DFT results

| compound | symmetry | method | average of the 5 shortest interatomic distances from the As site [angstrom] |
|---|---|---|---|
| InGaAsSb | P2_1/m, monoclinic | PBEsol | 2.614 |